Calculations on a Ru interstitial defect in cubic lanthanum(III) oxide (Ia3̄, #206) with DD-RSH-CAM yield a distance from the Ru atom to its nearest neighbour, O (charge +5) of 1.94 Å, a distance from the Ru atom to its nearest neighbour, O (charge +4) of 1.93 Å, a distance from the Ru atom to its nearest neighbour, O (charge +3) of 2.10 Å, a distance from the Ru atom to its nearest neighbour, O (charge +2) of 2.19 Å, a distance from the Ru atom to its nearest neighbour, O (charge +1) of 2.23 Å and a distance from the Ru atom to its nearest neighbour, O (charge 0) of 2.13 Å.